{"compound": "V6Si2O13", "space_group": "P-1", "method": "r²SCAN+U", "crystallographic density Dx [g/cm^3]": 3.97, "energy above the convex hull of competing phases [meV atom⁻¹]": 20}
{"compound": "Nb₆SnBi", "space_group": "Pm3̄, No. 200", "method": "r²SCAN", "cell volume per atom [Å³/atom]": 18.9}
{"compound": "Si₅C₂N₄", "space_group": "P31m, No. 157", "method": "HSE06", "net magnetization [μB/atom]": 0.00}
{"compound": "Ge₂As₂Se", "space_group": "Cmc2₁, No. 36", "method": "r²SCAN+rVV10", "modulus of rigidity (G) [GPa]": 26, "modulus of elasticity [GPa]": 64}